First-principles data

Calculations on a Zn atom (bonded to 5 O at 2.02 to 2.15 Å) in amorphous InGaZnO4 (defect-free, quenched sample 5) with r2SCAN meta-GGA (remark: such values missed their lab check; a learned potential made the glass) yield a ⁶⁷Zn NMR quadrupolar coupling parameter C_Q of 4.2 MHz and a η_Q of 0.52.
With r2SCAN meta-GGA, we obtain for a Zn atom (bonded to 4 O; 3.92 Å from the defect) at interstitial H (charge -1; as H on metal; nearest metals Zn at 1.7 Å, Zn at 1.8 Å, In at 2.8 Å, Zn at 2.9 Å and Zn at 3.1 Å) in amorphous In-Zn oxide (In:Zn = 1:1) (remark: such values missed their lab check; a learned potential made the glass; usually not the lowest form at this charge) a ⁶⁷Zn NMR quadrupolar coupling parameter C_Q of 24.8 MHz and a η_Q of 0.62.
Calculations on a Zn atom (neighbours O at 1.89, 1.90, 1.95 and 1.98 Å; nearest metal Zn at 2.70 Å; 2.35 Å from the defect) at an O vacancy (charge +2; the missing O was bonded to 2 In and 1 Zn; nearest metals In at 2.2 Å, Zn at 2.4 Å, In at 2.4 Å, In at 3.1 Å and Zn at 3.2 Å) in amorphous 2:1:1 indium-gallium-zinc oxide with HSE06 on r2SCAN geometries (remark: such values missed their lab check; a learned potential made the glass) yield a ⁶⁷Zn NMR quadrupolar coupling parameter C_Q of -19.3 MHz and a η_Q of 0.69.
With LAK on r2SCAN geometries, we obtain for a Zn atom (bonded to 4 O; 2.58 Å from the defect) at interstitial H (charge +1; as a hydroxyl; nearest metals Ga at 2.4 Å, Zn at 2.6 Å, Zn at 2.7 Å, Zn at 2.8 Å and Ga at 3.2 Å) in amorphous 1:3:6 indium-gallium-zinc oxide (remark: such values missed their lab check; a learned potential made the glass) a ⁶⁷Zn NMR quadrupolar coupling parameter C_Q of 19.3 MHz.
With LAK on r2SCAN geometries, we obtain for a Zn atom (bonded to 4 O; 3.35 Å from the defect) at an O vacancy holding one H (charge +1; as H on metal; the missing O was bonded to 1 In and 2 Ga; nearest metals Ga at 2.0 Å, In at 2.0 Å, Ga at 2.4 Å, Ga at 3.5 Å and Zn at 3.5 Å) in amorphous 2:3:1 indium-gallium-zinc oxide (remark: such values missed their lab check; a learned potential made the glass) a ⁶⁷Zn NMR quadrupolar coupling parameter C_Q of -23.4 MHz.
Calculations on a Zn atom (with a share of the trapped electrons; neighbours O at 1.92, 2.01 and 2.16 Å; nearest metal Ga at 2.39 Å; 2.51 Å from the defect) at interstitial H (charge -1; as a hydroxyl; nearest metals Ga at 2.4 Å, Zn at 2.5 Å, Zn at 2.5 Å, Zn at 2.6 Å and Zn at 3.0 Å) in amorphous Ga-Zn mixed oxide with a molar Ga-to-Zn ratio of 1:5 with HSE06 on r2SCAN geometries (remark: such values missed their lab check; a learned potential made the glass; it may ionize in a larger cell; metals trap two of the electrons, and in HSE06 such forms are almost never as stable as charge +1; includes a lasting rearrangement of the glass) yield a ⁶⁷Zn NMR quadrupolar coupling parameter C_Q of -19.8 MHz and a η_Q of 0.69.
With r2SCAN meta-GGA, we obtain for a Zn atom (bonded to 4 O at 1.94 to 2.03 Å) (the lower in coupling of 2 such) in amorphous In-Zn oxide (In:Zn = 1:2) (defect-free, quenched sample 2) (remark: such values missed their lab check; a learned potential made the glass) a ⁶⁷Zn NMR quadrupolar coupling parameter C_Q of -12.8 MHz and a η_Q of 0.64.
With LAK on r2SCAN geometries, we obtain for a Zn atom (bonded to 4 O; 3.73 Å from the defect) at interstitial H (charge +1; as a hydroxyl; nearest metals Zn at 2.3 Å, Zn at 2.4 Å, Zn at 2.4 Å, In at 2.5 Å and Zn at 2.6 Å) in amorphous 1:1:4 indium-gallium-zinc oxide (remark: such values missed their lab check; a learned potential made the glass; includes a lasting rearrangement of the glass) a ⁶⁷Zn NMR quadrupolar coupling parameter C_Q of -16.3 MHz.